Simulation summary

| Compound | System | Method | Remark | log10(r_net / s⁻¹) per site at 150 °C, competing reactions neglected | log10(r_net / s⁻¹) per site at 250 °C, competing reactions neglected | log10(r_net / s⁻¹) per site at 350 °C, competing reactions neglected |
|---|---|---|---|---|---|---|
| amorphous SiO2 with 4.1 OH per nm² | reaction O-H* + Hf(NEtMe)4 → O-Hf(NEtMe)3* + HNEtMe (Hf(NEtMe)4 = tetrakis(ethylmethylamido)hafnium) at a full inhibitor layer of butylphosphonic acid (bound by BuPO3H2 + OH* → PC4H10O3* + H2O; 3.4 per nm²), less one molecule per cell,, 1.45 nm² cell, gas at 10 Pa | transition-state theory on ωB97M-V//r²SCAN+rVV10 | not checked against measurements; an unconfirmed saddle; one patch of a glass that a learned potential made; the separated products may be too high; the slab has a lower form; with estimated vibrations | 3.8 | 2.0 | 0.5 |